[hybrid DFT (HSE06)] wurtzite zinc monoxide, palladium incorporated on the zinc sublattice, charge 0, spin 1, about Cs symmetry, nucleus: Zn with 4 O at 1.97 to 1.98 Å, 3.2 Å from the atom with the most spin: ⁶⁷Zn electric quadrupole coupling e²qQ/h = 3.13 MHz, quadrupolar asymmetry parameter η_Q = 0.61, Voronoi spin population of the atom = 0.002 electrons, integrated s spin density inside the atomic PAW sphere = -0.001 electrons, site-projected net spin of p character (PAW sphere) = -0.001 electrons, atomic d spin population ρ_d (PAW sphere) = 0.002 electrons